Simulation summary

crystal & space group & case & theory & remark & ¹⁷O Fermi contact term [MHz] & ¹⁷O anisotropic hfi parameter (A∥ − a)/2 [MHz] & ¹⁷O nuclear quadrupole coupling e²Qq/h [MHz] & atomic spin population (Voronoi partitioning) [electrons] \\
\hline
monoclinic hafnium oxide & - & Cr$_\text{Hf}$ defect, charge -2, spin 2, about C1 symmetry, nucleus: O with 2 Hf at 1.95 to 1.96 Å, 2.61 Å from the atom with the most spin & DD-PBE0 on HSE06 geometries & - & -5.05 & -0.99 & 1.01 & 0.026 \\
alpha-quartz silica & P3$_2$21 & nearest-neighbor F$_\text{O}$–F$_\text{O}$ pair, charge -1, spin 1/2, about C1 symmetry, nucleus: O with 2 Si at 1.58 to 1.70 Å, 1.7 Å from the atom with the most spin & DD-PBE0 on HSE06 geometries & this charge is never the stable one & -97.3 & -6.92 & -5.44 & 0.059 \\